r2SCAN+rVV10 run on a free-standing (111) film of 5 cation layers cut from polar orthorhombic (Pca21) ZrO2, polar axis c, with 2 × (OH⁻ added on the positive face and H⁺ added on the negative face) per 46 Å² cell (remark: not checked against measurements; sensitive to the arrangement of H; the k-mesh can miss a band edge) finished: electron affinity from the bulk CBM at the positive polar surface = 1.38 eV, electron affinity from the bulk CBM at the negative polar surface = 1.36 eV
HSE06 on r2SCAN+rVV10 geometries run on freestanding (010)-oriented HfO2 thin film 6 cation layers thick, cut from the ferroelectric orthorhombic Pca2_1 phase, polar axis c, with 2 × (O replaced by 2 F) on each face per 26 Å² cell (remark: not checked against measurements; the k-mesh can miss a band edge) finished: E_ea relative to the bulk conduction-band edge (mean of both sides) = 2.28 eV
one-shot HSE06 on r2SCAN+rVV10 orbitals and geometries run on freestanding (100)-oriented Hf0.5Zr0.5O2 thin film 4 cation layers thick, cut from the ferroelectric orthorhombic Pca2_1 phase, polar axis c, Hf and Zr in alternate planes, with 2 H2O taken up on each face per 26 Å² cell (remark: not checked against measurements; sensitive to the arrangement of H; the k-mesh can miss a band edge) finished: electron affinity from the bulk CBM at the positive polar surface = 1.11 eV, electron affinity from the bulk CBM at the negative polar surface = 1.42 eV